Calculated properties

Within DFT-r2SCAN, LaMgAg2 (space group R-3m) is found to have an absorption of a small sphere in water (400 to 700 nm) of 29 μm²/μm³ and an absorption of a small sphere in water (700 to 1350 nm) of 6.4 μm²/μm³.
V5Mo4Co (space group P4/mmm) was studied in r2SCAN + spin-orbit coupling, where its orbital moments (spins along c, Co) equals 0.053 μB and its orbital moments (spins along a, Co) equals 0.051 μB.
Within r2SCAN + spin-orbit coupling, SrO2 (space group C2/c) is found to have a valence spin splitting of 0.00 meV, a valence spin splitting coefficient α of 0.00 eV Å, a conduction spin splitting of 0.00 meV and a conduction spin splitting coefficient α of 0.00 eV Å.
RaGa2Te4 (space group I422) was studied in r2SCAN+rVV10, where its field gradient Vzz (Ra) equals 7.04 ×10²¹ V/m², its field gradient's asymmetry (Ra) equals 0.00, its field gradient Vzz (Ga) equals 0.79 ×10²¹ V/m², its field gradient's asymmetry (Ga) equals 0.41, its quadrupole coupling size (Ga) equals 3.28 MHz and its highest NQR line (Ga) equals 1.68 MHz.
Within DFT-HSE06, NaAg2YCl6 (space group R3) is found to have a computed least direct gap of 4.36 eV and a computed band gap with spin-orbit coupling of 4.31 eV.
Within DFT-r2SCAN, ZrZnAl4 (space group Cmmm) is found to have a unscreened plasma energy of free electrons of 4.38 eV, a least unscreened plasma energy over polarisations of 3.55 eV, a lowest plasmon of 15.94 eV, a plasmonic quality −ε1/ε2 at 633 nm of 0.02, a sunlight absorbed by an opaque piece of 35 % and a daylight through a 10 nm film of 10 %.
V12CoAl3 (space group Pmmm) was studied in DFT-r2SCAN, where its formation energy equals -0.2 eV per atom.
HgAl2O4 (space group I-4) was studied in r2SCAN + spin-orbit coupling, where its valence spin splitting equals 60 meV and its conduction spin splitting equals 0.00 meV.